Calculated properties

CuCrF8 (I4/m) by r2SCAN+D4 (remark: the magnetic order is undecided) → largest atomic magnetic moment 1.14 μB, saturation magnetization 0.09 T, energy of the lowest non-ferromagnetic order relative to the ferromagnetic state -84 meV per magnetic atom
MoCoSrN3 (Cc) by r²SCAN → largest atomic magnetic moment 1.69 μB, saturation magnetization 0.00 T, energy of the lowest non-ferromagnetic order relative to the ferromagnetic state -15 meV per magnetic atom
FeP2TeO8 (P-1) by r2SCAN+U → largest atomic magnetic moment 3.33 μB, saturation magnetization 0.00 T, energy of the lowest non-ferromagnetic order relative to the ferromagnetic state -1 meV per magnetic atom
RhCo4Ni4S8 (F-43m) by r²SCAN → largest atomic magnetic moment 1.20 μB, saturation magnetization 0.00 T, absolute value of the spin polarization at E_F 0.00 %, energy of the lowest non-ferromagnetic order relative to the ferromagnetic state -24 meV per magnetic atom